compound & method & remark & result \\
\hline
a-(In2O3)0.626(SiO2)0.276(GeO2)0.098 & r²SCAN+rVV10 & a learned potential made the glass & gravimetric density 6.011 g/cm^3; E-modulus 94.2 GPa; mean cation coordination number 5.28; bond length averaged over all bonds 2.070 Å; formation energy per atom -2.01 eV/atom \\
Fe64Si11B11P14 metallic glass (at.%) & r2SCAN meta-GGA & a learned potential made the glass & gravimetric density 6.656 g/cm^3; average number of nearest neighbors per atom 11.5; bond length averaged over all bonds 2.482 Å; formation energy per atom -0.0899 eV/atom \\
a-(ZnO)0.402(GeO2)0.31(In2O3)0.149(SiO2)0.138 & r²SCAN with HSE06's shift & a learned potential made the glass & refractive index at 633 nm 1.876 \\
a-(SiO2)0.645(ZrO2)0.262(B2O3)0.093 & r²SCAN with HSE06's shift & a learned potential made the glass & calculated Eg (Tauc) 5.89 eV; refractive index at 633 nm 1.626 \\
a-Hf0.55Si0.25Al0.2O1.2N0.467 & r²SCAN+rVV10 & a learned potential made the glass & gravimetric density 7.070 g/cm^3; E-modulus 151 GPa; mean cation coordination number 5.28; bond length averaged over all bonds 1.997 Å; formation energy per atom -2.83 eV/atom \\
a-(Nb2O5)0.387(La2O3)0.294(HfO2)0.319 & r²SCAN+rVV10 & a learned potential made the glass & gravimetric density 6.155 g/cm^3; E-modulus 87.2 GPa; mean cation coordination number 6.58; bond length averaged over all bonds 2.232 Å; formation energy per atom -3.37 eV/atom \\
a-(SnO2)0.658(In2O3)0.195(Al2O3)0.148 & r2SCAN meta-GGA & a learned potential made the glass & εs 14.3 \\
Co55Ta16B29 metallic glass (at.%) & r2SCAN meta-GGA & a learned potential made the glass & gravimetric density 10.45 g/cm^3; average number of nearest neighbors per atom 11.8; bond length averaged over all bonds 2.432 Å; formation energy per atom -0.112 eV/atom \\